Calculated properties

- InAs (F-43m), under equibiaxial tensile strain in the (111) plane, relaxed along the normal: DFT (r2SCAN) lowest phonon frequency (over a small supercell's wavevectors without the translations, negative if imaginary, at 16% biaxial strain) 1.10 THz
- Ni (Fm-3m), shear plane (001), shear direction [110], remaining stresses zero: DFT (PBEsol) (remark: past the first instability in PBEsol) lowest phonon frequency (over a small supercell's wavevectors without the translations, negative if imaginary, at 17.5% shear strain) -1.26 THz, lowest phonon frequency (over a small supercell's wavevectors without the translations, negative if imaginary, at 21% shear strain) -2.45 THz
- CoAl (Pm-3m), in compression along [100], other stresses relaxed: DFT (r2SCAN) (remark: run without spin, though a magnetic state lies lower at the highest stress) lowest phonon frequency (over a small supercell's wavevectors without the translations, negative if imaginary, at 4% compressive strain) 5.74 THz, lowest phonon frequency (over a small supercell's wavevectors without the translations, negative if imaginary, at 6% compressive strain) 5.47 THz
- ZrO2 (P2_1/c), baddeleyite-type, a < b < c setting, β = 99°, fully relaxed uniaxial tension in the [100] direction: DFT (r2SCAN) lowest phonon frequency (over a small supercell's wavevectors without the translations, negative if imaginary, at 11.9% tensile strain) 1.24 THz
- RuO2 (P4_2/mnm), rutile-type, pulled along [001] with all other stress components at zero: DFT (r2SCAN) (remark: past the first instability in r2SCAN) lowest phonon frequency (over a small supercell's wavevectors without the translations, negative if imaginary, at 15% tensile strain) -2.91 THz, lowest phonon frequency (over a small supercell's wavevectors without the translations, negative if imaginary, at 17.5% tensile strain) -4.64 THz
- CdS (P6_3mc), hexagonal wurtzite, shear plane (10-10), shear direction [-12-10], cell otherwise free to deform: DFT (r2SCAN) lowest phonon frequency (over a small supercell's wavevectors without the translations, negative if imaginary, at 24.5% shear strain) 0.90 THz
- Si3N4 (P31c), α-Si3N4 prototype, [0001] tension, other five stress components relaxed: DFT (r2SCAN) lowest phonon frequency (of the zone-centre optical modes, negative if imaginary, at 22.5% tensile strain) 5.44 THz
- Ga2O3 (R-3c), corundum-type structure, in tension along [2-1-10], other stresses relaxed: DFT (r2SCAN) (remark: past the first instability in r2SCAN) lowest phonon frequency (over a small supercell's wavevectors without the translations, negative if imaginary, at 11.6% tensile strain) 1.77 THz
- BeSe (F-43m), under uniaxial tension along [100], all other stress components relaxed: DFT (r2SCAN) (remark: past the first instability in r2SCAN) lowest phonon frequency (over a small supercell's wavevectors without the translations, negative if imaginary, at 30% tensile strain) -2.00 THz, lowest phonon frequency (over a small supercell's wavevectors without the translations, negative if imaginary, at 32.5% tensile strain) -3.30 THz, lowest phonon frequency (over a small supercell's wavevectors without the translations, negative if imaginary, at 35% tensile strain) -5.01 THz, lowest phonon frequency (over a small supercell's wavevectors without the translations, negative if imaginary, at 37.5% tensile strain) -6.53 THz, lowest phonon frequency (over a small supercell's wavevectors without the translations, negative if imaginary, at 42.5% tensile strain) -8.62 THz
- SnS2 (P-3m1), 1T polytype, in tension along [10-10], other stresses relaxed: r²SCAN+rVV10 (remark: past the first instability in r2SCAN+rVV10) lowest phonon frequency (over a small supercell's wavevectors without the translations, negative if imaginary, at 15% tensile strain) -1.94 THz
- ZrAl3 (I4/mmm), D023 structure, in tension along [100], other stresses relaxed: DFT (r2SCAN) lowest phonon frequency (over a small supercell's wavevectors without the translations, negative if imaginary, at 10% tensile strain) 1.35 THz
- PtAl2 (Fm-3m), CaF2 prototype, biaxial strain εxx = εyy > 0 with σzz = 0, z normal to (111): DFT (r2SCAN) lowest phonon frequency (over a small supercell's wavevectors without the translations, negative if imaginary, at 6% biaxial strain) 0.66 THz